Q: What does r2SCAN give for a neutral Pt interstitial in BaPtAl6 (P4/mmm) (32-atom cell)?
A: The largest shift of a host atom is 0.089 Å.

Task: estimate the r2SCAN+D3(BJ) result for a neutral O interstitial defect in 2H-VSe$_2$ (24-site supercell).
Answer: largest shift of a host atom 0.101 Å

Task: estimate the r2SCAN result for a neutral F interstitial in Y4Se5Te (C2/m) (30-atom cell).
Answer: largest shift of a host atom 0.622 Å

Task: estimate the PBEsol result for a neutral B interstitial in W$_2$MnB$_2$ (P4/mbm) (30-site supercell) (remark: not the ground state; doubtful).
Answer: largest shift of a host atom 0.286 Å

Q: What does r2SCAN give for a neutral O interstitial in AgF3 (Im-3) (32-atom cell)?
A: The largest shift of a host atom is 1.876 Å.

Task: estimate the r2SCAN result for a neutral Li interstitial defect in ScIn$_2$CrS$_6$ (R3) (40-site supercell).
Answer: largest shift of a host atom 0.288 Å

Q: What does r2SCAN give for a neutral H interstitial defect in In$_5$GaN$_6$ (P2) (24-site supercell)?
A: The largest shift of a host atom is 0.224 Å.

Q: What does r2SCAN give for a neutral C interstitial defect in Hf$_3$Zr$_4$N$_7$ (C2/m) (42-site supercell)?
A: The largest shift of a host atom is 1.288 Å.

Task: estimate the r2SCAN result for a neutral La interstitial in LaAu$_6$Si$_2$ (P4/mmm) (36-site supercell).
Answer: largest shift of a host atom 3.589 Å

Task: estimate the PBEsol result for the neutral O vacancy (site 1 of 3) in CaRuPb$_2$O$_6$ (P2$_1$/c) (40-site supercell).
Answer: largest shift of a host atom 0.413 Å

Task: estimate the r2SCAN result for the neutral O vacancy (4-fold site) in BaSrBiSbO$_6$ (R3) (30-site supercell).
Answer: largest shift of a host atom 0.466 Å

Q: What does r2SCAN give for a neutral O interstitial defect in LaCu$_4$P$_3$ (P4/mmm) (32-site supercell)?
A: The largest shift of a host atom is 0.575 Å.

Q: What does r2SCAN give for a neutral H interstitial defect in Cd$_2$Hg$_2$STe$_3$ (Pmm2) (32-site supercell)?
A: The largest shift of a host atom is 0.762 Å.

Q: What does r2SCAN give for a neutral H interstitial defect in VIr$_6$Rh (P4/mmm) (32-site supercell)?
A: The largest shift of a host atom is 0.097 Å.

Task: estimate the r2SCAN result for a neutral Al interstitial in Al$_6$As$_5$Sb (C222) (24-site supercell).
Answer: largest shift of a host atom 0.142 Å

Q: What does r2SCAN+D3(BJ) give for a neutral Ni interstitial in RhNi$_3$Se$_8$ (P$\bar{3}$m1) (36-site supercell)?
A: The largest shift of a host atom is 0.120 Å.

Task: estimate the r2SCAN result for a neutral Ge interstitial in filled skutterudite LaPt$_4$Ge$_{12}$ (34-site supercell).
Answer: largest shift of a host atom 0.524 Å

Q: What does r2SCAN give for a neutral Ru interstitial in K2RuF2Cl4 (C2/m) (36-atom cell)?
A: The largest shift of a host atom is 0.488 Å.

Q: What does r2SCAN give for a neutral Se-on-Te antisite defect in Ta$_4$CuTe$_4$Se$_4$ (F$\bar{4}$3m) (52-site supercell)?
A: The largest shift of a host atom is 0.212 Å.

Q: What does r2SCAN give for a neutral N interstitial in Ag5Cu4 (P-3m1) (36-atom cell)?
A: The largest shift of a host atom is 0.137 Å.

Q: What does r2SCAN give for the neutral Ag vacancy in CsAgSiAs$_2$ (C2/m) (30-site supercell)?
A: The largest shift of a host atom is 0.242 Å.

Task: estimate the r2SCAN result for a neutral Cu interstitial in Rb$_2$CuF$_5$ (P4/mmm) (32-site supercell).
Answer: largest shift of a host atom 0.607 Å

Q: What does r2SCAN give for a neutral Li interstitial defect in RbAg$_3$Te$_2$ (P$\bar{3}$m1) (36-site supercell)?
A: The largest shift of a host atom is 0.397 Å.

Q: What does r2SCAN give for a neutral H interstitial defect in InAs (32-site supercell)?
A: The largest shift of a host atom is 0.541 Å.